hcp Ru(0001) / AlNi-terminated Cmmm Ni5Al3(001) junction, bottom-up sequence, lattice matching 15:4 (surface cells), largest strain 2.7%, in-plane rotation of close-packed rows 14° per successive crystal | RPBE (remark: the same calculation in r2SCAN missed its lab check; an idealized interface) | work of adhesion (between the lower Ru and the upper Ni5Al3) 3.40 J/m²
fcc Ir(111) / Ir2Si-terminated MnP-type IrSi(101) junction, lowest layer listed first, 12 and 3 surface cells matched, strain within 1.8%, close-packed rows parallel | DFT (PBEsol) (remark: the same calculation in r2SCAN missed its lab check; an idealized interface) | work of adhesion (between the lower Ir and the upper IrSi) 4.03 J/m²